formula & symmetry & method & result \\
\hline
Pt3Cu & R-3m & r2SCAN meta-GGA & formation energy -0.09 eV per atom \\
Nb$_{3}$Mo(PO$_{4}$)$_{6}$ & #146 & r2SCAN+U & mean Bader basin volume (Nb) 8.8 Å³; mean Bader basin volume (Mo) 12.4 Å³; mean Bader basin volume (P) 2.8 Å³; mean Bader basin volume (O) 16.4 Å³ \\
C$_{10}$H$_{8}$CoN$_{8}$O$_{2}$ & #2 & r2SCAN+rVV10 & calculated band gap 1.39 eV \\
Al2V4O9 & C2/c & r2SCAN+U & field gradient Vzz (Al) 0.53 ×10²¹ V/m²; field gradient's asymmetry (Al) 0.82; quadrupole coupling size (Al) 1.89 MHz; highest NQR line (Al) 0.515 MHz \\
Ba$_{6}$IrAg$_{2}$ & #14 & r2SCAN meta-GGA & shear modulus 5.9 GPa; Young's modulus 15.6 GPa; Poisson ratio 0.32; density 5.04 g/cm³; hydrostatic bulk modulus 13.8 GPa; universal anisotropy index 1.0 \\
Hf$_{6}$C$_{2}$N$_{3}$ & #162 & r2SCAN meta-GGA & calculated band gap 0.00 eV \\
TlCuGaF$_{6}$ & #5 & HSE06 hybrid DFT & sizes of the largest moments within atomic spheres (Cu) 0.83 μB \\
TbCu₄Au & No. 216 & r2SCAN meta-GGA & electrons per atom (filled shells, Tb 5d) 2.7; band centre from the Fermi level (filled shells, Tb 5d) -2.93 eV; electrons per atom (filled shells, Cu 3d) 9.7; band centre from the Fermi level (filled shells, Cu 3d) -3.05 eV; electrons per atom (filled shells, Au 5d) 9.6; band centre from the Fermi level (filled shells, Au 5d) -4.84 eV \\